DFT results

Crystal, System, Functional, Remark, ¹⁷O quadrupolar coupling constant C_Q [MHz]
amorphous In-Ga oxide (In:Ga = 1:5), "O atom (bonded to 1 In and 2 Ga at 1.87 to 2.09 Å), defect-free, quenched sample 5", r²SCAN with semicore states, such values missed their lab check; a learned potential made the glass, 4.67